With GGA-PBE, we obtain for InAg4 in P-6m2, hexagonal a DOS within ~0.2 eV of E_F of 0.248 states/eV per atom.

Calculations on ZrSi3C2Ge2 in P3m1, trigonal with GGA-PBEsol yield a DOS within ~0.2 eV of E_F of 0.335 states/eV per atom.

With LDA, we obtain for 1T-PtSe2 in P-3m1 (-1.2% uniaxial strain along [1-100]) a DOS within ~0.2 eV of E_F of 0.249 states/eV per atom, a strain energy E_s of 1.049 meV per atom and a uniaxial stress (tension positive) of -1.394 GPa.

Calculations on PdIr5Ge2Si in Amm2, orthorhombic (under an applied pressure of 3 GPa) with GGA-PBEsol yield a DOS within ~0.2 eV of E_F of 0.947 states/eV per atom.

Calculations on a sheet of ReSeTe with GGA-PBE yield a DOS within ~0.2 eV of E_F of 0.853 states/eV per atom and an in-plane ⟨Y_2D⟩ of 3.94 N/m.

Calculations on β′-ZnAg (ε = +2.25% along [110], all other strain components zero) with GGA-PBEsol yield a DOS within ~0.2 eV of E_F of 0.245 states/eV per atom and a mean Fermi velocity ⟨v_F⟩ of 14.10 10⁵ m/s.

With GGA-PBE, we obtain for MoTiN2 in P63/mmc, hexagonal a DOS within ~0.2 eV of E_F of 0.607 states/eV per atom.

Calculations on zincblende tantalum monocarbide with AM05 yield a DOS within ~0.2 eV of E_F of 0.358 states/eV per atom and a mean Fermi velocity ⟨v_F⟩ of 6.979 10⁵ m/s.

Calculations on a sheet of zinc aluminum selenide (at the lattice parameters of ZnAl2S4) with WC yield a DOS within ~0.2 eV of E_F of 0.187 states/eV per atom.

Calculations on PdCoSi2 in P4/mmm, tetragonal with GGA-PBEsol yield a DOS within ~0.2 eV of E_F of 0.654 states/eV per atom and a mean Fermi velocity ⟨v_F⟩ of 4.249 10⁵ m/s.

With MS2, we obtain for RuCuAl2 in P4/mmm a DOS within ~0.2 eV of E_F of 0.290 states/eV per atom and a mean Fermi velocity ⟨v_F⟩ of 6.741 10⁵ m/s.

Calculations on a sheet of yttrium monochloride (+2.4% in-plane biaxial strain) with GGA-PBE yield a DOS within ~0.2 eV of E_F of 1.802 states/eV per atom.